DFT results

Compound	Symmetry	Case	Method	Formation energy [eV per atom]
Mn<sub>2</sub>CuK<sub>3</sub>Te<sub>4</sub>	Cm, No. 8	-	r2SCAN	-0.82
BiEuSr<sub>2</sub>O<sub>3</sub>	C2, No. 5	-	r²SCAN+rVV10	-2.18
KTaF6	Fm-3m	-	PBE0	-3.43
LiPd2F5	C2/c	-	r2SCAN	-1.73
Ga<sub>4</sub>Co<sub>2</sub>Ba	P4/mmm, No. 123	nonmagnetic calculation	r2SCAN	-0.12
VSnCl<sub>4</sub>	I2<sub>1</sub>2<sub>1</sub>2<sub>1</sub>, No. 24	-	PBE+U	-1.39
ThPbBr<sub>6</sub>	R-3, No. 148	-	r²SCAN+rVV10	-1.58
vanadium(III) oxyfluoride	Pca2<sub>1</sub>, No. 29	-	PBE	-2.54
NaGaO2	Pna21	-	r2SCAN	-2.06
UScSr<sub>2</sub>O<sub>6</sub>	I4/m, No. 87	-	PBE	-3.25
Bi<sub>3</sub>PbPt<sub>3</sub>La<sub>3</sub>	R3c, No. 161	-	r2SCAN	-0.99
PtZnLu<sub>2</sub>O<sub>6</sub>	P2<sub>1</sub>/c, No. 14	-	r2SCAN	-2.45
CuCsF<sub>3</sub>	C2/c, No. 15	-	r2SCAN	-2.33
FeBrCl2	Pnnm	-	r²SCAN+rVV10	-0.95
CaHgPdF6	R-3	-	r2SCAN	-2.31
Zn2Mo3O8	R3m	-	r2SCAN	-1.95